Relaxed structures from a DFT study of the recoil ejection of AlCl from the surface of initially bare Al(111), then modified (added Cl: 10.9 per nm²)

They can include metastable forms, forms that only their symmetry keeps from distorting, and reference structures, such as a clean host or a free molecule. Many lattices were held, and may come from another functional. Learned potentials proposed many of the starting structures, and made any amorphous part.

A slab (60 Al and 9 Cl atoms), relaxed in r2SCAN with the first 24 atoms held:
69
Lattice="9.7696 0 0 -4.8848 8.4608 0 0 0 28.8" pbc="T T F"
Al 3.256 0 2
Al 8.141 0 2
Al 0.814 1.41 2
Al 5.699 1.41 2
Al -1.628 2.82 2
Al 3.256 2.82 2
Al 0.814 4.23 2
Al 5.699 4.23 2
Al -1.628 5.641 2
Al 3.256 5.641 2
Al -4.071 7.051 2
Al 0.814 7.051 2
Al 1.628 0 4.303
Al 6.513 0 4.303
Al -0.814 1.41 4.303
Al 4.071 1.41 4.303
Al 1.628 2.82 4.303
Al 6.513 2.82 4.303
Al -0.814 4.23 4.303
Al 4.071 4.23 4.303
Al -3.256 5.641 4.303
Al 1.628 5.641 4.303
Al -0.814 7.051 4.303
Al 4.071 7.051 4.303
Al -0.031 5.615 6.649
Al -2.449 7.021 6.645
Al 4.877 8.434 6.645
Al 4.877 0.009 6.67
Al 2.434 1.424 6.672
Al 7.302 1.403 6.665
Al -0.038 2.79 6.667
Al 4.869 2.813 6.691
Al 2.439 4.208 6.669
Al 7.301 4.196 6.718
Al 4.883 5.589 6.66
Al 2.441 7.019 6.671
Al 0.811 7.048 8.939
Al 5.672 7.058 8.948
Al 3.241 0.019 8.956
Al 8.159 0.001 8.987
Al 0.803 1.426 9.015
Al 0.831 4.207 8.978
Al -1.648 5.586 9.037
Al 5.679 1.458 9.057
Al 3.275 2.84 9.134
Al 8.106 2.796 9.143
Al 3.283 5.622 9.06
Al 5.684 4.231 9.17
Al 1.565 5.68 11.235
Al -0.795 7.099 11.226
Al 1.632 8.437 11.219
Al 4.067 1.366 11.349
Al -3.22 5.735 11.309
Al -3.251 8.459 11.331
Al -0.758 4.195 11.373
Al 8.979 1.331 11.483
Al 1.618 2.805 11.471
Al 4.067 6.976 11.455
Cl -2.335 4.525 13.104
Cl 4.819 2.253 13.426
Cl 4.23 6.373 13.852
Cl 8.551 1.362 14.044
Cl 1.71 3.352 13.989
Cl -2.538 8.429 14.544
Cl 1.08 7.509 14.672
Al 3.122 1.913 14.844
Al 3.126 7.919 15.009
Cl 3.75 2.456 16.745
Cl 3.814 7.927 16.972
